Computed values

* Au5Cu4 (No. 139): DFT-r2SCAN N(E) within ~0.4 eV of EF 0.262 states/eV per atom
* TiIrGa5 (No. 123), Hg at the Ga position (Hg(Ga)) (11-fold site), 1 out of 20: vdW-DF2 (remark: doubtful: the cells may differ in a second way, such as a distortion that only some of them made, so their differences needn't come from the stated change) N(E) within ~0.4 eV of EF 0.425 states/eV per atom
* Y4RhNi3 (No. 25): DFT-HSE06 N(E) within ~0.4 eV of EF 0.554 states/eV per atom
* neptunium disilicide (No. 15): DFT (LDA) N(E) within ~0.4 eV of EF 1.921 states/eV per atom, largest atomic spin magnetic moment 3.249 μB
* Sc3AsS2 (No. 164), Si at the As position (Si(As)), 1 out of 4: DFT-r2SCAN N(E) within ~0.4 eV of EF 0.409 states/eV per atom
* Cu10Sn5Te14I (No. 1): DFT-r2SCAN (remark: doubtful: the average over energy may be far from the value at the Fermi level itself, and can even change the other way) N(E) within ~0.4 eV of EF 0.247 states/eV per atom
* TaNbNi2Si2 (Pmn21): DFT-PBEsol N(E) within ~0.4 eV of EF 0.586 states/eV per atom, Voigt–Reuss–Hill shear modulus 104.8 GPa, Hill Young's modulus EH 273.1 GPa, max. Γ phonon freq. (computed cell) 429.1 cm-1, mixing enthalpy with respect to Pnma NbNiSi and Pnma TaNiSi -1.070 meV atom⁻¹, VRH Poisson's ratio 0.302
* titanium aluminide (No. 156), neutral interstitial Al (Al(i)), supercell of 40 atoms: DFT-HSE06 N(E) within ~0.4 eV of EF 0.589 states/eV per atom